DFT results

The reaction O-Zr(NMe2)3* + N2H4 → O-Zr(NMe2)2(NHNH2)* + HNMe2 (co-reactant's ligand exchange; following O-H* + Zr(NMe2)4 → O-Zr(NMe2)3* + HNMe2; the grafted Zr is bonded to one O and one OH of the surface) on α-cristobalite SiO2(101) with 4.9 single silanols per nm² (1.63 nm² cell) was studied in RPBE//r2SCAN+rVV10 (remark: r2SCAN+rVV10 missed its lab check on barriers; a barrierless path may exist; other bonds change too; the starting surface has a lower form), where its activation barrier for the reverse reaction, starting from the adsorbed products equals 1.09 eV. The etch step (*Si)2(*SiH)Si(NH2) + HF(g) + HF(g) → (*Si)2(*SiH)SiF + HF(g) + NH3(g) (HF replacing NH2, with a second HF as the proton's relay) on silicon (100)-(2×1) surface whose dimers each carry one NH2 and one H, with NH2 always on the same side of the row (supercell cross-section 1.18 nm²) was studied in HSE06-D3(BJ)//r2SCAN+rVV10 (remark: r2SCAN+rVV10 missed its lab check on barriers; a higher saddle may lie on the way; the saddle covers only a later part of the step; the saddle covers only part of the step), where its Ea,rev (from adsorbed products) equals 0.22 eV.